DFT results

Compound	Symmetry	Case	Method	Remark	Result
Zr<sub>2</sub>W<sub>4</sub>Zn<sub>3</sub>C<sub>3</sub>	C2/c	-	DFT (r2SCAN)	-	Zr 4d PDOS at E<sub>F</sub> (states/eV/Zr atom) 0.50; W 5d PDOS at E<sub>F</sub> (states/eV/W atom) 0.68; Zn 3d PDOS at E<sub>F</sub> (states/eV/Zn atom) 0.018; C 2p PDOS at E<sub>F</sub> (states/eV/C atom) 0.086
Sc4Ru2RhSn	R-3m	-	DFT (r2SCAN)	-	lightness (L*) 70; a* 4; yellowness (b*) 2; chroma (C*<sub>ab</sub>) 5
Sr<sub>2</sub>U(SeH)Se<sub>4</sub>	Cmc2<sub>1</sub>	-	r2SCAN+rVV10	-	average QTAIM charge of Sr 1.52 e; average QTAIM charge of U 1.97 e; average QTAIM charge of H -0.04 e; average QTAIM charge of Se -1.00 e
Ca<sub>2</sub>AlSn<sub>2</sub>	C2/m	-	DFT (r2SCAN)	metallic, and in good metals electrons carry most of the heat	B/G 2.52; P-wave velocity V<sub>P</sub> 4.02 km/s; transverse wave speed c<sub>T</sub> 2.05 km/s; average elastic wave velocity v<sub>m</sub> 2.30 km/s; Debye temperature T<sub>D</sub> 227 K; glass limit of κ<sub>lat</sub> 0.50 W/(m K)
Sc<sub>2</sub>PtZn<sub>16</sub>	R3m	-	DFT (r2SCAN)	-	Fermi-level DOS including spin-orbit effects 0.33 per eV per atom; E<sub>coh</sub> (SOC) 2.21 eV atom⁻¹
Y<sub>2</sub>RhAu	P4/mmm	-	DFT (r2SCAN)	-	mean imaginary part of the interband dielectric function from 800 to 2500 nm 17
BaAg<sub>3</sub>In<sub>3</sub>	Pmmn	-	DFT (r2SCAN)	-	atomic volume 24.7 Å³/atom
Rb2ClF6	I4/mmm	-	DFT (r2SCAN)	-	formation enthalpy -1.69 eV atom⁻¹
LaAuSn	P6<sub>3</sub>/mmc	-	DFT (r2SCAN)	-	mean imaginary part of the interband dielectric function from 800 to 2500 nm 31
Pd<sub>4</sub>Pt<sub>5</sub>Zn<sub>2</sub>	C2/m	-	DFT (r2SCAN)	metallic, and in good metals electrons carry most of the heat	B/G 3.72; P-wave velocity V<sub>P</sub> 4.29 km/s; transverse wave speed c<sub>T</sub> 1.91 km/s; average elastic wave velocity v<sub>m</sub> 2.15 km/s; Debye temperature T<sub>D</sub> 261 K; glass limit of κ<sub>lat</sub> 0.75 W/(m K)
Ti<sub>5</sub>Ru<sub>4</sub>Ir	P4/mmm	193Ir Mössbauer spectroscopy	DFT (r2SCAN)	-	iridium isomer shift referenced to metallic iridium 1.32 mm/s
Cs<sub>2</sub>CuAuF<sub>8</sub>	Immm	-	r2SCAN+U	-	principal component of the electric field gradient at the cesium site -5.83 ×10²¹ V/m²; η<sub>Q</sub>(Cs) 0.55; unsigned quadrupole coupling constant (QCC) of Cs 0.483 MHz; highest Cs NQR frequency 0.100 MHz; principal component of the electric field gradient at the copper site -22.3 ×10²¹ V/m²; η<sub>Q</sub>(Cu) 0.03
NaLi<sub>2</sub>VSe<sub>4</sub>	I-42m	-	r2SCAN+rVV10	-	basal-plane hole effective mass 1.1 m_e; hole effective mass along the c axis 2.5 m_e
AcNiSn<sub>2</sub>	Cmcm	-	DFT (r2SCAN)	-	ε<sub>1</sub> at 633 nm 3.0; ε″(633 nm) 18
BaRhIrB<sub>2</sub>	I-4m2	-	DFT (r2SCAN)	-	ħω_p (intraband, unscreened) 2.77 eV; minimum unscreened ħω_p over polarizations 2.27 eV; lowest plasmon frequency 12.12 eV; solar absorptivity of the opaque material 59 %; luminous transmittance of a 10 nm thick film 40 %; hyperbolic bandwidth 0.00 eV
monoclinic Ce1 Cl7 Tl3	Cm, No. 8	-	r2SCAN+rVV10 shifted to the HSE06 gap	-	calculated absorption threshold measured from the band-gap energy 0.07 eV; lowest photon energy with direct absorption coefficient α<sub>dir</sub> ≥ 10 μm⁻¹ 2.11 eV; direct absorption coefficient at 589 nm 8.9 per μm; photovoltaic efficiency limit of a 0.5 μm film from direct optical transitions 23.0 %
RbNd(CO<sub>3</sub>)<sub>2</sub>	C2/c	-	r2SCAN shifted to the HSE06 gap	4f levels left out	lowest photon energy with direct absorption coefficient α<sub>dir</sub> ≥ 1 μm⁻¹ 6.76 eV; calculated absorption threshold measured from the band-gap energy 0.74 eV; lowest photon energy with direct absorption coefficient α<sub>dir</sub> ≥ 10 μm⁻¹ 7.43 eV; direct absorption coefficient at 589 nm 0.00 per μm; photovoltaic efficiency limit of a 0.5 μm film from direct optical transitions 0.0 %
C8H12BGaIN4S2	C2/m	-	r2SCAN+rVV10	-	principal component of the electric field gradient at the gallium site -8.76 ×10²¹ V/m²; η<sub>Q</sub>(Ga) 0.72; unsigned quadrupole coupling constant (QCC) of Ga 36.2 MHz; highest Ga NQR frequency 19.6 MHz; principal component of the electric field gradient at the boron site -1.91 ×10²¹ V/m²; η<sub>Q</sub>(B) 0.69
ordered Cs<sub>0.75</sub>Rb<sub>0.25</sub>Cl	Cmmm	-	r2SCAN+rVV10	-	calculated minimum direct band gap 5.41 eV
LaSc2ZrO	P4/mmm	-	DFT (r2SCAN)	-	average QTAIM charge of La 0.41 e; average QTAIM charge of Sc 1.14 e; average QTAIM charge of Zr -1.17 e; average QTAIM charge of O -1.52 e
TlSeO4	R-3	-	DFT (r2SCAN)	-	oxygen 2p occupation number per atom 4.8; VBM-referenced center of mass of the occupied O 2p partial DOS -2.39 eV
Ca<sub>2</sub>Rh<sub>3</sub>ZnGa<sub>4</sub>	P-4m2	-	DFT (r2SCAN)	-	absorptive part of the interband relative permittivity at 0.5 eV 99; absorptive part of the interband relative permittivity at 0.75 eV 83; absorptive part of the interband relative permittivity at 1 eV 44; absorptive part of the interband relative permittivity at 1.25 eV 22; absorptive part of the interband relative permittivity at 1.5 eV 18; absorptive part of the interband relative permittivity at 2 eV 11
Ca2Pd2Ge3	Cmcm	-	DFT (r2SCAN)	-	absorptive part of the interband relative permittivity at 0.5 eV 25; absorptive part of the interband relative permittivity at 0.75 eV 21; absorptive part of the interband relative permittivity at 1 eV 19; absorptive part of the interband relative permittivity at 1.25 eV 17; absorptive part of the interband relative permittivity at 1.5 eV 19; absorptive part of the interband relative permittivity at 2 eV 14
Dy<sub>2</sub>Fe<sub>2</sub>Si<sub>2</sub>C	C2/m	-	DFT (r2SCAN)	-	single-crystal elastic constant C46 5.4 GPa